Simulation summary

| formula | system | theory | remark | result |
|---|---|---|---|---|
| w-aluminum nitride | pair made of a carbon-on-nitrogen substitution and a scandium-on-aluminum substitution, 0 charge state, S = 1/2, near-C3v symmetry | r2SCAN on HSE06 geometries | - | total aluminum spin population 0.03 electrons; total carbon spin population 0.67 electrons; total nitrogen spin population 0.16 electrons; total scandium spin population 0.14 electrons |
| rutile titanium dioxide | osmium-on-titanium substitution, net magnetization 3 μB (q = +1), 2 μB (q = 0) | HISS | depends on the cell's size; the host also self-traps holes; such barriers missed their lab check, and real ones can be far lower | classical barrier for hole capture at charge state 0 (configuration-coordinate diagram) 0.88 eV; ΔE_b for h⁺ capture (Marcus), initial charge state 0 0.88 eV |
| β-Si3N4(0001) (θ_F = 6.0 nm⁻², θ_NH = 6.0 nm⁻²) | reaction Si* + F* + H(Me2amd)(g) → Si(Me2amd)* + HF(g) (Me2amd = N,N'-dimethylacetamidinate) at a top Si atom (originally bonded to 3 N and 1 F), 1.50 nm² slab cell | HSE06-D3(BJ)//r2SCAN+rVV10 | not checked against measurements | ligand-uptake reaction energy 0.90 eV |
| amorphous Zr2Al2O7 | reaction Al-O + H2 → Al-H + H-O of one molecule with one Al-O bond, at one 2.08 Å bond picked as typical, with the attacked Al bonded to 5 O, and the leaving O to 2 Al and 2 Zr at angles of 91°, 94° and 109° to the bond | rev-vdW-DF2 on r2SCAN+rVV10 geometries | the same calculation in r2SCAN+rVV10 missed its lab check on reaction energies; a learned potential made the glass; other bonds change too; the search is unsure in glasses with a metal | ΔE_rxn (vs. free molecule + empty glass, negative = favourable) 1.42 eV |
| pre-reactive complex of the abstraction Ga(C2H5)3 + O → Ga(C2H4)(C2H5)2 + OH in the gas phase | S = 1 | ωB97X-D3(BJ) | - | interatomic distance R(C-H) for the bond cleaved during the reaction 1.10 Å; C-H MBO (bond broken on reaction) 0.96; d(O–H) for the bond formed by the reaction 2.92 Å; Mayer bond order of the new O–H bond made by the reaction 0.00 |
| zircon-type hafnium silicate | scandium-on-hafnium substitution, net magnetization 2 μB (q = +1), 1 μB (q = 0) | DD-r2SCAN | the same atoms are lower as another defect; such values missed their lab check | vertical emission energy for radiative capture of an electron by the defect in charge state +1 6.24 eV; vertical optical transition energy for hole ionization at q = +1 2.34 eV |
| hydroxylated m-ZrO2(-111) slab with 4.5 bridge-bonded OH per nm² of surface | surface Zr atom (bonded to 6 O, and to C of the adsorbate; 1.6 Å below the adsorbate-free surface's top heavy atom) beside intact adsorbed pyrrole, surface coverage 0.75 nm⁻² | r2SCAN on r2SCAN+rVV10 geometries | - | Bader charge on Zr in the ground state 2.62 e; net Bader charge of the core-ionized zirconium atom, core-hole charge included 2.66 e |
| anatase TiO2 co-doped with 2 Y and 1 W on Ti sites per 16 formula units | relaxed to zero stress, lowest-energy configuration sampled | DFT-LDA | the same calculation in r2SCAN+rVV10 missed its lab check; the rutile cell can't hold a distortion that may lower it; these methods wrongly put other TiO2 phases below rutile | energy with the rutile phase taken as zero -10.2 meV per formula unit |